First-principles data

At the DFT (PBEsol) level, the (211) twin boundary of C11b WSi₂ with an interstitial C atom (area per solute atom of 0.85 nm²) (remark: not checked against measurements) shows an energy of the solute at its most stable segregation site minus that at an interstitial site in bulk WSi₂ of -2.52 eV.